Calculated properties

With r2SCAN, we obtain for MgAs4O8 (P-1) a formation energy per atom of -1.39 eV/atom.

Calculations on AgBa2Fe2N3 (Cc) with SCAN+rVV10 (remark: doubtful: it includes the strain energy of another functional's geometry) yield a formation energy per atom of -0.58 eV/atom.

With PET-OMat-S (machine-learned potential), we obtain for CdGa2 (I4/mmm) a formation energy per atom of 0.04 eV/atom.

Calculations on Pd2BiTe3 (P-3m1) with LDA (remark: doubtful: it includes the strain energy of another functional's geometry) yield a formation energy per atom of -0.33 eV/atom.

With PET-OMat-S (machine-learned potential), we obtain for BaSrMgS2I2 (Cmcm) a formation energy per atom of -1.79 eV/atom.

With r2SCAN, we obtain for Au5Ag4Sb (P3m1) a formation energy per atom of 0.10 eV/atom.

Calculations on CaMg2Pt (Cmcm) with r2SCAN yield a formation energy per atom of -0.68 eV/atom.

With PBEsol, we obtain for Nb2CuAl3 (R-3m) a formation energy per atom of -0.42 eV/atom.

Calculations on AgGaSe2 (P-4m2) with RPA@r2SCAN yield a formation energy per atom of -0.51 eV/atom. In experiments on AgGaSe2 (I-42d), the formation enthalpy is -239.4 kJ/mol (298 K, EMF).

Calculations on TiRuPtAl (I-4m2) with RPA@r2SCAN yield a formation energy per atom of -0.92 eV/atom.

With HSE06, we obtain for MoIr3Al2 (P4/mmm) (remark: doubtful: it includes the strain energy of another functional's geometry) a formation energy per atom of -0.89 eV/atom.

With PBEsol, we obtain for Ba4NiAsO8 (Cmmm) a formation energy per atom of -2.20 eV/atom.

Calculations on CsLaSn2O6 (P4/mmm) with PBEsol yield a formation energy per atom of -2.18 eV/atom.

Calculations on Cr2FeGa (F-43m) with BLYP (remark: doubtful: it includes the strain energy of another functional's geometry) yield a formation energy per atom of 0.22 eV/atom.

Calculations on Sc2CuGaO5 (P3m1) with SevenNet-l3i5 (machine-learned potential) (remark: doubtful: it includes the strain energy of another functional's geometry) yield a formation energy per atom of -2.26 eV/atom.

Calculations on Ti3NbAlCo (Amm2) with r2SCAN yield a formation energy per atom of -0.20 eV/atom.

Calculations on CuAsN2 (P1) with rev-vdW-DF2 (remark: doubtful: it includes the strain energy of another functional's geometry) yield a formation energy per atom of 0.60 eV/atom.

With SCAN, we obtain for ε-TaN (P-62m) a formation energy per atom of -1.31 eV/atom. Measurements on TaN (phase not stated) find a formation enthalpy of -58.2 kcal/mol (298 K).

Calculations on Sc2BiSbSe6 (Cm) with LDA (remark: doubtful: it includes the strain energy of another functional's geometry) yield a formation energy per atom of -0.98 eV/atom.

Calculations on ZrFeCo4 (F-43m) with PBEsol yield a formation energy per atom of -0.18 eV/atom.

Calculations on GeH4 (Cmcm) with RPA@r2SCAN yield a formation energy per atom of 0.41 eV/atom.

With PET-MAD-S 1.6+D3(BJ) (machine-learned potential), we obtain for Hf3S5Te (P31m) a formation energy per atom of -1.75 eV/atom.

With PET-OMAD-S (machine-learned potential), we obtain for BeMg2SSe2 (Imm2) a formation energy per atom of -1.09 eV/atom.

With PET-OMat-S (machine-learned potential), we obtain for Eu6FeCoC8 (P-1) a formation energy per atom of -0.14 eV/atom.